{"formula": "SiGe", "sg": "P63/mmc", "measured": "Si0.5Ge0.5 (alloy, amorphous): optical gap 1.43 eV (film, hydrogenated a-Si,Ge:H, about 50 at.% Ge, magnetron sputtered, Tauc plot)", "xc": "AM05", "calculated electronic band gap [eV]": 0.0}
{"formula": "SnSi2O6", "sg": "C2", "case": "at 3 GPa", "xc": "HSE06@PBE", "calculated minimum direct energy gap [eV]": 5.588}
{"formula": "CsPbSnF5", "sg": "Fmmm", "xc": "PET-MAD-S 1.6 (machine-learned potential)", "remark": "without LO-TO splitting", "highest Γ-point phonon frequency [1/cm]": 415}
{"formula": "HfCr4C5", "sg": "R-3m", "xc": "PBEsol", "mean atomic volume [Å³ per atom]": 9}
{"formula": "cubic pyrochlore lead pyrotantalate", "case": "under 6 GPa pressure", "xc": "AM05", "electron band mass [m_0]": 0.96}
{"formula": "MgGeP2", "sg": "I-42d", "xc": "PBE", "mean atomic volume [Å³ per atom]": 23}
{"formula": "RuPdNiSi6", "sg": "Imm2", "xc": "PET-OMat-S (machine-learned potential)", "mean atomic volume [Å³ per atom]": 15}
{"formula": "Ni4SiGe3", "sg": "Pmn21", "case": "under uniaxial strain of -1.5% in the [001] direction", "xc": "PBEsol", "average DOS within approximately ±0.4 eV of the Fermi level [states/eV per atom]": 0.288, "axial stress under uniaxial loading (tensile positive) [GPa]": -1.919}